First-principles data

crystal; symmetry; theory; result
AlCu3Ca2; P63/mmc; r²SCAN; "Im ε_inter at ħω = 0.5 eV 97; Im ε_inter at ħω = 0.75 eV 76; Im ε_inter at ħω = 1 eV 41; Im ε_inter at ħω = 1.25 eV 23; Im ε_inter at ħω = 1.5 eV 15; Im ε_inter at ħω = 2 eV 16"
Ni15VGe4; P4/mmm; r²SCAN; "Im ε_inter at ħω = 0.5 eV 36; Im ε_inter at ħω = 0.75 eV 53; Im ε_inter at ħω = 1 eV 67; Im ε_inter at ħω = 1.25 eV 70; Im ε_inter at ħω = 1.5 eV 58; Im ε_inter at ħω = 2 eV 29"
AlHfB4; Immm; r²SCAN; "Im ε_inter at ħω = 0.5 eV 21; Im ε_inter at ħω = 0.75 eV 16; Im ε_inter at ħω = 1 eV 14; Im ε_inter at ħω = 1.25 eV 15; Im ε_inter at ħω = 1.5 eV 17; Im ε_inter at ħω = 2 eV 18"
Ga2Zn4Zr3; C2/m; r²SCAN; "Im ε_inter at ħω = 0.5 eV 20; Im ε_inter at ħω = 0.75 eV 22; Im ε_inter at ħω = 1 eV 23; Im ε_inter at ħω = 1.25 eV 22; Im ε_inter at ħω = 1.5 eV 20; Im ε_inter at ħω = 2 eV 19"
SeBr2; Fd-3m; r²SCAN+rVV10; "Im ε_inter at ħω = 3 eV 5.7; Im ε_inter at ħω = 5 eV 0.97"
Al2Sc2Ge2C; I4/mmm; r²SCAN; "Im ε_inter at ħω = 3 eV 15; Im ε_inter at ħω = 5 eV 9.4"
NiLa2Ca; Cmcm; r²SCAN; "Im ε_inter at ħω = 3 eV 10; Im ε_inter at ħω = 5 eV 4.4"
Sc3AuN; C2/c; r²SCAN; "Im ε_inter at ħω = 0.5 eV 23; Im ε_inter at ħω = 0.75 eV 14; Im ε_inter at ħω = 1 eV 15; Im ε_inter at ħω = 1.25 eV 17; Im ε_inter at ħω = 1.5 eV 13; Im ε_inter at ħω = 2 eV 11"